formula & case & functional & remark & result \\
\hline
amorphous InGaZnO4 (cooled at 3 K/ps) & O atom (bonded to 2 In and 2 Zn; 3.58 Å from the defect) at an O vacancy (charge 0; the missing O was bonded to 1 Ga and 2 Zn; nearest metals Ga at 1.4 Å, Zn at 1.8 Å, Zn at 1.9 Å, Ga at 2.9 Å and Ga at 3.0 Å) & HSE06 on r²SCAN geometries & such values missed their lab check; a learned potential made the glass & C_Q (e²qQ/h) of ¹⁷O -2.14 MHz \\
anatase (TiO2) & Si at an interstitial site & HSE & a lower state may be missing; a further charge may be stable; this method missed its lab check & highest stable charge q 4 e; minimum stable charge state 0.00 e \\
an O vacancy near the interface of SiO2 on Si(001) (model 2) & 1.4 Å into the amorphous SiO2 from interface 1, total charge 0, reaction: Si-Si + H2O → Si-OH + H-Si & HISS & one path at one site in one model; not checked against measurements & reverse barrier 2.48 eV \\
interstitial Rh in a-SiN:H with 20 at.% H & charge +1, mean over cells & r²SCAN+rVV10 on r²SCAN geometries & not checked against measurements; the glass is a bond-switching model; a lower path may be missing; a saddle is unconfirmed & energy barrier to migrate 10 Å from the most stable site 3.11 eV \\
acetic acid adsorbed on amorphous Si3N4 with 4.3 NH2 and 4.3 NH per nm² & coverage 0.86 per nm², intact & RPA+rSE@PBEsol//r²SCAN+rVV10 & not checked against measurements; one small patch, and a learned potential made the glass; the surface is metastable, as it has a lower form & adsorption energy E_ads (negative = exothermic) -0.94 eV \\
5-atom Cu cluster on Si(100)-(2×1):H with one H on each dimer atom & - & r²SCAN+rVV10 & this method missed its lab check; reactions weren't searched for, so a lower one may exist & ΔE (surface-bond-breaking vs lowest-energy intact configuration) -0.70 eV \\
a-SiO2 surface with OH coverage of 4.1 nm⁻² & etch step (*O)2SiF2 + MeOH(g) → (*O)SiF2(OCH3) + *OH (MeOH breaking the Si-O back bond; once the site has reacted with 1 HF), at the Si that starts bonded to F at 1.57, F at 1.58, O at 1.59 and O at 1.61 Å, whose 1.61 Å bond breaks, 1.45 nm² cell & rev-vdW-DF2//r²SCAN+rVV10 & r2SCAN+rVV10 missed its lab check on barriers; a higher saddle may lie on the way; one patch of a glass that a learned potential made; one site of one small amorphous model; the surface is metastable, as it has a lower form & activation barrier relative to the adsorbed reactants 1.49 eV; ΔETS vs. isolated reactants 0.65 eV; reverse barrier 1.03 eV \\
t-HfO2 (112) slab in vacuum (P42/nmc, 8 cation layers) & indexed on a 3.6 × 3.6 × 5.2 Å cell, at -3% biaxial strain, bare & r²SCAN+rVV10 & not checked against measurements; it may have no barrier to the lower form; only metastable & diagonal component of the surface stress tensor along the 4.89 Å cell edge (tension positive) -1.67 N/m; surface stress perpendicular to the 4.89 Å cell edge (tensile positive) 10.67 N/m; shear surface stress along the 4.89 Å cell edge (absolute value) 0.28 N/m \\